Calculated properties

amorphous InGaZnO4 of low density (4.75 g/cm³), O atom (bonded to 1 In and 2 Zn; 2.32 Å from the defect) at interstitial H (charge +1; as a hydroxyl; nearest metals Zn at 2.4 Å, Ga at 2.5 Å, Zn at 2.7 Å, Zn at 3.3 Å and Zn at 3.3 Å) by r²SCAN (remark: not checked against measurements; a learned potential made the glass; includes a lasting rearrangement of the glass; without the cell's charged background, about 0.2 eV higher per unit of positive charge; with the core hole its sign may differ) → initial-state O 1s core-level shift (CLS) from the mean O binding energy in the defect-free film -0.32 eV, O 1s BE shift (initial state only, same atom, defective minus pristine) 0.62 eV